First-principles data

Calculations on AuHf2C (space group R3m, no. 160) with PET-OMAD-S (machine-learned potential) yield an elastic modulus C44 of 53.34 GPa, a ν_H of 0.326, a speed of sound (longitudinal, polycrystalline) of 4.004 km/s, a S-wave velocity of the polycrystalline material of 2.035 km/s and a θ_D from elastic constants of 269.5 K.